With r2SCAN+rVV10, we obtain for C12H14N4O4 [P-1] a mean electron mass of 4.50 electron masses. Calculations on FeVO4 [Imma] with r2SCAN+U yield a mean electron mass of 1.60 electron masses. With r2SCAN, we obtain for monoclinic Ag$_{4}$SiS$_{4}$ [C2, No. 5] a mean electron mass of 0.31 electron masses. With r2SCAN, we obtain for Na3MnIn3S8 [R-3m] a mean electron mass of 1.90 electron masses. With r2SCAN, we obtain for trigonal Cu$_{2}$DyTbO$_{4}$ [P-3m1, No. 164] a mean electron mass of 0.78 electron masses. Calculations on triclinic C$_{7}$H$_{14}$ClNS$_{2}$Sn [P-1, No. 2] with r2SCAN+rVV10 yield a mean electron mass of 6.50 electron masses. Calculations on PaOSI [R3m] with r2SCAN+rVV10 yield a mean electron mass of 7.50 electron masses. With r2SCAN, we obtain for monoclinic ZnSrB$_{2}$O$_{5}$ [C2, No. 5] a mean electron mass of 0.52 electron masses. With r2SCAN+U, we obtain for K3Mo(PO4)2 [P-3m1] a mean electron mass of 2.70 electron masses. Calculations on C12H16ClN5O2S [P-1] with r2SCAN+rVV10 yield a mean electron mass of 47.00 electron masses. With r2SCAN+rVV10, we obtain for tetragonal NpCs$_{2}$Br$_{2}$Cl$_{4}$ [I4/mmm, No. 139] a mean electron mass of 6.80 electron masses. With r2SCAN, we obtain for orthorhombic LiCm$_{2}$HO$_{3}$ [Immm, No. 71] a mean electron mass of 0.61 electron masses. With r2SCAN, we obtain for orthorhombic Pb$_{3}$B$_{3}$O$_{10}$N [Pnma, No. 62] a mean electron mass of 4.70 electron masses. Calculations on monoclinic C$_{6}$H$_{10}$ClNO [C2/c, No. 15] with r2SCAN+rVV10 yield a mean electron mass of 4.10 electron masses. Calculations on triclinic SnCu$_{2}$BaSeS$_{3}$ [P1, No. 1] with r2SCAN+rVV10 yield a mean electron mass of 0.31 electron masses. With r2SCAN+rVV10, we obtain for monoclinic C$_{18}$H$_{17}$N$_{3}$O [P2$_{1}$, No. 4] a mean electron mass of 37.00 electron masses. Calculations on In2TiF6 [P-3m1] with r2SCAN+U yield a mean electron mass of 16.00 electron masses. With r2SCAN+rVV10, we obtain for tetragonal Al$_{2}$BePo$_{4}$ [I-4, No. 82] a mean electron mass of 0.14 electron masses. With r2SCAN, we obtain for monoclinic NaPr₂IrO₆ [No. 14] a mean electron mass of 10.00 electron masses. Calculations on orthorhombic Ti$_{2}$NdLiO$_{6}$ [Pmc2$_{1}$, No. 26] with r2SCAN yield a mean electron mass of 3.60 electron masses. With r2SCAN, we obtain for SrPr2Sc2O7 [I4/mmm] a mean electron mass of 0.68 electron masses. Calculations on monoclinic RhNiY$_{2}$O$_{6}$ [C2/m, No. 12] with r2SCAN+U yield a mean electron mass of 3.20 electron masses. With r2SCAN, we obtain for trigonal VNpBaO$_{6}$ [P312, No. 149] a mean electron mass of 5.40 electron masses. With r2SCAN+rVV10, we obtain for rhombohedral IrCsTe$_{2}$ [R3m, No. 160] a mean electron mass of 0.36 electron masses.